Q: What does MS2 give for Ba4Zn3AgGe4 [I-42m] (remark: doubtful: it includes the strain energy of another functional's geometry)?
A: The formation energy per atom is -0.47 eV per atom.

Task: estimate the HSE06 result for SnCoLa3 [Pm-3m, no. 221].
Answer: formation energy per atom -0.37 eV per atom

Q: What does r2SCAN give for IrNbTa2 [P4/mmm, no. 123]?
A: The formation energy per atom is -0.41 eV per atom.

Task: estimate the MACE-MPA-0 (machine-learned potential) result for KSi [P3m1, no. 156] (remark: doubtful: it includes the strain energy of another functional's geometry).
Answer: formation energy per atom 0.05 eV per atom

Q: What does LDA give for LiAgSrSi2 [I-4m2, no. 119]?
A: The formation energy per atom is -0.42 eV per atom.

Q: What does r2SCAN give for Rh4Pt3Ir [R-3m, no. 166]?
A: The formation energy per atom is 0.01 eV per atom.

Q: What does HSE06 give for ordered Ba0.25Sr0.75ClI [I4mm, no. 107]?
A: The formation energy per atom is -2.28 eV per atom.

Task: estimate the MACE-MPA-0 (machine-learned potential) result for B4P3Sb [P3m1, no. 156].
Answer: formation energy per atom -0.07 eV per atom

Task: estimate the HSE06 result for PtIr5 [Cmmm, no. 65].
Answer: formation energy per atom 0.05 eV per atom

Q: What does BEEF-vdW give for pyrite-type PdSe2?
A: The formation energy per atom is -0.22 eV per atom.

Q: What does OFR2 give for ordered VTa0.5Nb0.5C2 [P2/m, no. 10]?
A: The formation energy per atom is -0.62 eV per atom.

Q: What does PET-OMat-S (machine-learned potential) give for K2Mg2AsBi [P4mm]?
A: The formation energy per atom is -0.54 eV per atom.

Q: What does SevenNet-l3i5+D3(BJ) (machine-learned potential) give for In2Ga2S3Se [R3m]?
A: The formation energy per atom is -0.62 eV per atom.

Task: estimate the PET-OMAD-S (machine-learned potential) result for Pb2Hg2Se3Te [R3m].
Answer: formation energy per atom -0.19 eV per atom

Task: estimate the rSCAN result for IrTa [Cmcm, no. 63].
Answer: formation energy per atom -0.66 eV per atom

Task: estimate the HSE06 result for Sc4AsP2Te [Cmmm, no. 65].
Answer: formation energy per atom -1.57 eV per atom

Task: estimate the PBEsol result for MgPtAgIn [F-43m].
Answer: formation energy per atom -0.45 eV per atom

Q: What does PET-MAD-S 1.6 (machine-learned potential) give for Au3Cu2Ag [C2/m]?
A: The formation energy per atom is -0.01 eV per atom.

Task: estimate the r2SCAN+rVV10 result for ordered VS1.5Se0.5 [Pm, no. 6].
Answer: formation energy per atom -1.05 eV per atom

Q: What does HSE06 give for LaHTeSe [Pm]?
A: The formation energy per atom is -1.22 eV per atom.

Task: estimate the rev-vdW-DF2 result for In2LaNaCl6 [R3, no. 146].
Answer: formation energy per atom -1.79 eV per atom

Q: What does PBEsol give for RuFe2V5 [Cmmm, no. 65]?
A: The formation energy per atom is -0.22 eV per atom.

Task: estimate the r2SCAN-L result for HfB [Cmcm].
Answer: formation energy per atom -0.73 eV per atom
In experiments on HfB (phase not stated), the formation enthalpy is -1.02 eV/atom (298 K).

Task: estimate the r2SCAN+SOC result for HfCaN2 [P4/nmm, no. 129].
Answer: formation energy per atom -1.62 eV per atom

Q: What does r2SCAN+SOC give for MoNbN [P4/nmm, no. 129]?
A: The formation energy per atom is -0.90 eV per atom.

Task: estimate the r2SCAN result for PdSrO3 [C2/m, no. 12].
Answer: formation energy per atom -1.61 eV per atom

Q: What does r2SCAN+D3(BJ)-ATM give for MgLi2Br2Cl2 [Cmmm, no. 65]?
A: The formation energy per atom is -2.02 eV per atom.

Task: estimate the r2SCAN result for ordered In0.8Ga0.2Sb [R3m, no. 160].
Answer: formation energy per atom -0.23 eV per atom

Q: What does HSE06 give for Hg3STe2 [P63mc] (remark: doubtful: it includes the strain energy of another functional's geometry)?
A: The formation energy per atom is -0.21 eV per atom.

Q: What does TPSS give for Mg3Zn2Ag3 [P-62m] (remark: doubtful: it includes the strain energy of another functional's geometry)?
A: The formation energy per atom is -0.08 eV per atom.

Task: estimate the PET-OMat-S+D3(BJ) (machine-learned potential) result for AuMgKSe2 [P2/c, no. 13].
Answer: formation energy per atom -0.93 eV per atom

Task: estimate the HSE06 result for BiScS3 [R3c, no. 161].
Answer: formation energy per atom -1.23 eV per atom